Simulation summary

Formula & Symmetry & Case & Method & Remark & Result \\
\hline
polar orthorhombic hafnia & #29 & pair made of hafnium-site scandium and oxygen-site fluorine, charge -1, spin 1/2, on the O site with 3 Hf at a mean 2.10 Å, about C1 symmetry, nucleus: Hf with 7 O at 2.06 to 2.25 Å, 3.44 Å from the atom with the most spin & r2SCAN on HSE06 geometries & this charge is never the stable one; the electron may be partly the host's own & N↑ − N↓ in the atom's Voronoi cell 0.060 electrons \\
silicon (Si) & - & pair made of an interstitial sodium atom and a substitutional zinc atom, charge 0, spin 1/2, about Cs symmetry, nucleus: Si with 4 Si at 2.35 to 2.36 Å, 6.05 Å from the atom with the most spin, mean of 2 alike & r2SCAN on HSE06 geometries & probably depends on the cell's size & N↑ − N↓ in the atom's Voronoi cell 0.024 electrons \\
4H-SiC & P63mc & S on C's site next to interstitial F, 4H polytype, charge 0, spin 1/2, on the hexagonal site of C, about Cs symmetry, nucleus: Si with 4 C at 1.88 to 1.89 Å, 2.73 Å from the atom with the most spin & HSE & probably depends on the cell's size & N↑ − N↓ in the atom's Voronoi cell 0.051 electrons; p contribution to the site's PAW-sphere spin magnetisation 0.005 electrons; atomic d spin population ρ_d (PAW sphere) 0.010 electrons \\